Computed values

Within r²SCAN+SOC, conduction electrons in Ti4Ag2O9 (space group C2/m, #12) is found to have a Seebeck coefficient at 300 K and a carrier concentration of 1e+18 cm⁻³ of -662 uV/K, a Seebeck coefficient at 300 K and a carrier concentration of 1e+19 cm⁻³ of -463 uV/K, a Seebeck coefficient at 300 K and a carrier concentration of 1e+20 cm⁻³ of -263 uV/K and a Seebeck coefficient at 300 K and a carrier concentration of 1e+21 cm⁻³ of -44 uV/K.
Within r²SCAN+SOC, holes in Sr2Zn(OH)6 (space group P21/c) (remark: The holes are so heavy that they may hop rather than move in bands, which the calculation assumes) is found to have a Seebeck coefficient at 300 K and a carrier concentration of 1e+18 cm⁻³ of 697 uV/K, a Seebeck coefficient at 300 K and a carrier concentration of 1e+19 cm⁻³ of 499 uV/K, a Seebeck coefficient at 300 K and a carrier concentration of 1e+20 cm⁻³ of 303 uV/K and a Seebeck coefficient at 300 K and a carrier concentration of 1e+21 cm⁻³ of 119 uV/K.
Within r²SCAN+SOC, p-type carriers in antiperovskite SnBa3O (space group Pm-3m, #221) (remark: The undoped crystal's own electrons and holes change the coefficient by 10 μV/K or more up to 10¹⁹ per cm³ at 300 K, up to 10²⁰ at 600 K and up to 10²⁰ at 900 K, and the second set's often at heavier doping and lower temperature too. Those values hang on the overlap, and on giving electrons and holes the same relaxation time. r2SCAN can close a real gap. HSE06 gives these bands a gap of 0.04 eV) is found to have a Seebeck coefficient at 300 K and a carrier concentration of 1e+18 cm⁻³ of 6 uV/K, a Seebeck coefficient at 300 K and a carrier concentration of 1e+19 cm⁻³ of 72 uV/K, a Seebeck coefficient at 300 K and a carrier concentration of 1e+20 cm⁻³ of 58 uV/K and a Seebeck coefficient at 300 K and a carrier concentration of 1e+21 cm⁻³ of 39 uV/K.
P-type carriers in WAlScO6 (space group P-31c, #163) was studied in HSE06+SOC, where its Seebeck coefficient at 300 K and a carrier concentration of 1e+18 cm⁻³ equals 726 uV/K, its Seebeck coefficient at 300 K and a carrier concentration of 1e+19 cm⁻³ equals 528 uV/K, its Seebeck coefficient at 300 K and a carrier concentration of 1e+20 cm⁻³ equals 330 uV/K and its Seebeck coefficient at 300 K and a carrier concentration of 1e+21 cm⁻³ equals 145 uV/K.
Conduction electrons in Ta2CaBaO7 (space group Immm, #71) was studied in HSE06+SOC, where its Seebeck coefficient at 300 K and a carrier concentration of 1e+18 cm⁻³ equals -496 uV/K, its Seebeck coefficient at 300 K and a carrier concentration of 1e+19 cm⁻³ equals -298 uV/K, its Seebeck coefficient at 300 K and a carrier concentration of 1e+20 cm⁻³ equals -117 uV/K and its Seebeck coefficient at 300 K and a carrier concentration of 1e+21 cm⁻³ equals -23 uV/K.
Electrons in Ag2HgSnTeS3 (space group Cm) was studied in HSE06+SOC, where its Seebeck coefficient at 300 K and a carrier concentration of 1e+18 cm⁻³ equals -229 uV/K, its Seebeck coefficient at 300 K and a carrier concentration of 1e+19 cm⁻³ equals -81 uV/K and its Seebeck coefficient at 300 K and a carrier concentration of 1e+20 cm⁻³ equals -24 uV/K.
P-type carriers in AuLaBaSe2S (space group Cmcm, #63) was studied in HSE06+SOC, where its Seebeck coefficient at 300 K and a carrier concentration of 1e+18 cm⁻³ equals 431 uV/K, its Seebeck coefficient at 300 K and a carrier concentration of 1e+19 cm⁻³ equals 242 uV/K, its Seebeck coefficient at 300 K and a carrier concentration of 1e+20 cm⁻³ equals 107 uV/K and its Seebeck coefficient at 300 K and a carrier concentration of 1e+21 cm⁻³ equals 55 uV/K.
Within HSE06+SOC, conduction electrons in Pt2KS3 (space group R-3m, #166) is found to have a Seebeck coefficient at 300 K and a carrier concentration of 1e+18 cm⁻³ of -519 uV/K, a Seebeck coefficient at 300 K and a carrier concentration of 1e+19 cm⁻³ of -322 uV/K, a Seebeck coefficient at 300 K and a carrier concentration of 1e+20 cm⁻³ of -144 uV/K and a Seebeck coefficient at 300 K and a carrier concentration of 1e+21 cm⁻³ of -39 uV/K.